Simulation summary

a free-standing (-111) film of 6 cation layers cut from monoclinic (P21/c) ZrO2, bare, doped with 1 La for Zr and 1 F for O per 44 Å² cell, dopants in the middle layers by r²SCAN+rVV10 (remark: not checked against measurements) -> average change in bond vectors upon doping, cation layer 1 counted inward from the surface, mean over both sides 0.03 Å, average change in bond vectors upon doping, cation layer 2 counted inward from the surface, mean over both sides 0.06 Å, average change in bond vectors upon doping, cation layer 3 counted inward from the surface, mean over both sides 0.17 Å
4H-carborundum, Si vacancy neighboring a vanadium dopant on a Si site, 4H polytype, charge -2, spin 1/2, on the hexagonal site of Si and the quasi-cubic site of Si, about C1 symmetry, nucleus: C with 3 Si at 1.79 to 1.81 Å, 3.31 Å from the atom with the most spin by DD-PBE0 on HSE06 geometries (remark: the ground state is unsure) -> ¹³C Fermi contact term a 60.2 MHz, ¹³C anisotropic hyperfine parameter b (A∥ = a + 2b) 19.4 MHz, local spin population from Voronoi analysis 0.213 electrons
wurtzite aluminium nitride, Zr_{Al}–Mg_{Al} center, lowest-energy configuration for each charge state by HSEsol (remark: not checked against measurements) -> relaxation volume of the defect with charge 0 12.1 Å³, strain derivative of the formation energy in charge state 0 under tensile biaxial strain in the (001) plane -349 meV/%, strain sensitivity of the defect formation energy under [100] uniaxial tensile stress, signed minimum over orientations (q = 0) -132 meV/%, strain sensitivity of the defect formation energy under [100] uniaxial tensile stress, signed maximum over orientations (q = 0) -118 meV/%
hydroxylated monoclinic HfO2(-111), with 2.3 terminal OH and 2.3 bridging OH per nm², surface O atom (bonded to Hf, and to Zr of the adsorbate; 0.3 Å above the adsorbate-free surface's top heavy atom) beside the adsorbed product of the step O-H* + O-Zr(NMe2)3* → (O)2Zr(NMe2)2* + HNMe2 (earlier: Zr(NMe2)4 binds at O-H and loses NMe2 as HNMe2), coverage 0.76 per nm² by r²SCAN+rVV10 (remark: the product may have lower forms) -> O-Hf bond distance 2.03 Å, O–Zr(ads) bond length 1.92 Å
MoO2I2* → MoO2I* + I* on Mo(110) precovered with 14.3 Al/nm², cell cross-section 1.12 nm^2 by harmonic transition-state theory on RPBE//rev-vdW-DF2 (remark: it may split as it lands; may be too fast, as any rise to the separated fragments isn't counted) -> log10(kf/s⁻¹) at 200 °C 9.3, log10(kf/s⁻¹) at 300 °C 9.7, log10(kf/s⁻¹) at 400 °C 10.1
clean (2×2)-reconstructed InP(111)A surface, reaction AsH2C(CH3)3(g) → AsHC(CH3)3* + H* (dissociative adsorption; AsHC(CH3)3 goes to the In atom and H to the P atom) at two bonded surface atoms (bare In and bare P), periodic surface cell, 1.80 nm² by r²SCAN+rVV10 -> R(As-In) in the transition-state geometry, new bond 2.72 Å, R(H-P) in the transition-state geometry, new bond 1.70 Å, TS bond length of the As–H bond that is cleaved 1.83 Å, lower bound on the imaginary vibrational wavenumber of the transition state 659 1/cm
a bilayer of α-In2Se3-type In2S3 (fourfold side up) on α-In2Se3-type In2S3 (fourfold side down) in AbBcA AcBbA stacking, under a vertical pressure of 4 GPa, sites lettered from the bottom, anions in capitals by HSE06-D3(BJ) on r²SCAN+rVV10 geometries (remark: not checked against measurements; a layer's own planes slip at some shifts, so it may keep its form only by symmetry; sensitive to the layer spacing, which this method didn't relax) -> energy (enthalpy) relative to AbBcA BaCcB stacking 384.27 meV per unit cell
gaseous Si(NHSiMe3), name: (trimethylsilylamido)silicon by binary-encounter-Bethe (BEB) theory on G0W0 levels//ωB97X-D3(BJ) (remark: not checked against measurements) -> electron-impact TICS at 50 eV 19.0 Å², electron-impact TICS at 70 eV 19.4 Å², electron-impact TICS at 100 eV 18.4 Å², electron-impact TICS at 200 eV 14.0 Å², electron-impact TICS at 500 eV 7.97 Å², electron-impact TICS at 1000 eV 4.76 Å²
reaction Ti(N(CH3)2)2Cl2* + SiCl3* → Ti(N(CH3)2)2Cl* + SiCl4* on Si-terminated C49-TiSi2(021) (axes a < c < b) by harmonic transition-state theory on rev-vdW-DF2 (remark: this method missed its lab check on barriers; further bonds break past the saddle) -> log10 of the forward rate constant in s⁻¹ at 200 °C, per site at unit coverages 0.5, log10 of the forward rate constant in s⁻¹ at 300 °C, per site at unit coverages 2.7, log10 of the forward rate constant in s⁻¹ at 400 °C, per site at unit coverages 4.3, base-10 logarithm of the per-site reverse rate constant in s⁻¹ at 300 °C and unit coverages 9.8
wurtzite GaN (P63mc), Tc on Ga's site, charge +2, spin 1, about C3v symmetry, nucleus: Tc with 4 N at 1.90 to 1.92 Å, part of the defect and with the most spin by PBEsol on HSE06 geometries (remark: transition-metal guests' couplings missed their lab check; the orbital term is left out, and may be large) -> ⁹⁹Tc Fermi contact coupling -168 MHz, ⁹⁹Tc dipolar hyperfine constant b (A∥ = a + 2b) 9.82 MHz
bare tetragonal SrTiO3(001), SrO-ended, ordered monolayer of the carboxylic acid C11H5F17O2 (R-COOH → RCOO* + H*, R = 1H,1H,2H,2H-perfluorodecyl, H* on a surface anion), 2.2 molecules per square nanometre, with 2 in the computational cell by rev-vdW-DF2 (remark: this kind of calculation missed its lab check; such tilts were far too large) -> avg. tail tilt vs. surface normal 58 deg
Aurivillius-phase SBT (Cmc21), point defect Ag_{Bi} by r2SCAN -> minimum Ag–O interatomic distance in charge state +3 1.99 Å, Ag displacement from the ideal lattice site, charge state +3 0.77 Å, minimum Ag–O interatomic distance in charge state +2 2.00 Å, Ag displacement from the ideal lattice site, charge state +2 0.68 Å, minimum Ag–O interatomic distance in charge state 0 1.99 Å, Ag displacement from the ideal lattice site, charge state 0 1.03 Å
additional B atom in a-Ta36Si14N50, in one cell, at the highest saddle of the easiest endless path, with nearby atoms N 1.54, N 1.57, Si 2.08, Ta 2.34, Ta 2.34, Ta 2.79 Å away, without zero-point energy by PBEsol on rescaled r²SCAN geometries (remark: not checked against measurements; the glass itself settled at a saddle, which makes this unsure; for H in metallic glasses such barriers are mostly above the measured ones; a learned potential made the glass) -> permeation activation energy of boron per atom, relative to α-rhombohedral B 2.36 eV
reaction SiBrCl* → SiBr* + Cl* on Si-terminated ZrSi2(021) (axes c < a < b) by optB88-vdW//rev-vdW-DF2 (remark: the same calculation in rev-vdW-DF2 missed its lab check; the saddle is mainly another motion than the bond's breaking) -> forward activation barrier from the adsorbed reactant 0.26 eV
reaction Rh(MeCp)(chd)* → Rh(cyclo[CH2CHCHCHCHCH])(MeCp)* + H* on Rh(100), chd: 1,3-cyclohexadiene by rev-vdW-DF2 (remark: this method missed its lab check; a lower path, on which other bonds change too, may exist) -> Ea,app (from the gas-phase reactant) -0.90 eV
C on Si's site with added H near the interface of pseudomorphic Si0.75Ge0.25 on Si(001), 3.4 Å from interface 1 on the Si side by TASK (remark: one site in one model; the same calculation in HSE06 missed its lab check) -> thermodynamic charge transition level ε(0/-1) referenced to the Si0.75Ge0.25 valence band maximum 0.65 eV
nickel monosilicide (Pnma), randomly distributed W_Ni substitutional defects, Ni-site fraction 24%, overall site fraction 12.0/100 by PBEsol (remark: a cell changed shape, which a film might not allow) -> shortest W–W distance 2.58 Å, smallest separation between any tungsten atom and its nearest nickel neighbour 2.61 Å, smallest separation between any tungsten atom and its nearest silicon neighbour 2.35 Å, shortest Ni–Ni distance 2.48 Å, smallest separation between any nickel atom and its nearest silicon neighbour 2.20 Å, shortest Si–Si distance 2.40 Å
Sn substituting for Al at the Σ5 (310)[001] symmetric tilt grain boundary in CsCl-type RhAl, substituting on the most compressed Al site, one solute atom per 0.84 nm² by r2SCAN (remark: not checked against measurements) -> solute segregation energy, referenced to a substitutional site in bulk RhAl (negative values favour segregation) -0.43 eV
hexagonal boron nitride, C_{B}–Al_{B} center, at the measured lattice, charge 0, spin 1/2, about C1 symmetry, nucleus: N with 1 C at 1.43 Å and 2 B at 1.45 to 1.49 Å, 1.43 Å from the atom with the most spin by HSE06 -> principal component of A(¹⁴N) with the smallest absolute value -2.64 MHz, principal component of A(¹⁴N) with the second-largest magnitude -5.59 MHz, A(¹⁴N) principal value (largest in magnitude) -5.79 MHz, core polarisation term of the ¹⁴N isotropic HFCC 0.28 MHz
pyridine adsorbed on β-Si3N4(10-10) with 4.5 NH2 and 4.5 NH per nm², adsorbed as the whole molecule, 0.76 per square nanometre by ωB97M-V//r²SCAN+rVV10 (remark: not checked against measurements) -> adsorption energy (negative if bound) -0.64 eV
non-crystalline In–Ga–Zn oxide with [In]:[Ga]:[Zn] = 2:3:1, Zn atom (bonded to 4 O at 1.96 to 2.02 Å), quenched structure 3, no defects by r2SCAN (remark: such values missed their lab check; a learned potential made the glass) -> ⁶⁷Zn quadrupolar coupling constant C_Q 19.6 MHz, quadrupole asymmetry parameter η 0.85
Zn on the Si site near the a-SiO2/a-InGaZnO4 heterointerface (interface model 2), 0.9 Å into the amorphous SiO2 from interface 2, at a site bonded to 4 O, Fermi level at the VBM of amorphous InGaZnO4, against hcp Zn and Si by HSE06 (remark: one site in one model; includes a wider rearrangement of the stack; a hybrid's energy for a metal is a doubtful reference; not checked against measurements) -> E^f (q = -1) 8.59 eV
2H-WS2 (P63/mmc) with I on 1% of the S sites (3.7×10²⁰ cm⁻³), bulk layered crystal, periodic array of neutral dopants, at the undoped r2SCAN+rVV10 lattice, no spin-orbit coupling by TASK on r²SCAN+rVV10 geometries (remark: not checked against measurements; its carriers are neither clearly free nor bound) -> theoretical mean energy of the majority-spin in-gap impurity band above the valence band maximum 1.29 eV, theoretical lower edge of the spin-up (majority) impurity band in the bandgap relative to EV 1.20 eV, theoretical top of the majority-spin in-gap impurity band relative to the VBM 1.34 eV, in-gap impurity band filling (majority spin) 46 %, I site-projected character of the majority-spin impurity band (IB) within the bandgap 10 %, contribution from the neighbours of I to the impurity band in the band gap (majority spin) 45 %
zinc-blende ZnSe (F-43m), point defect Ge_{Zn}, defect charge q = 0, n_def = 1 × 10^20 cm^-3, T = 300 K, RTA solution by HSE06 (partly with r²SCAN force constants) + T-matrix and Boltzmann transport (remark: the same calculation in r2SCAN missed its lab check; from a small supercell, whose images affect the defect strongly) -> frequency below which phonons carry 50% of the heat 1.9 THz, phonon mean free path Λ corresponding to a normalized cumulative thermal conductivity of 50% 60 nm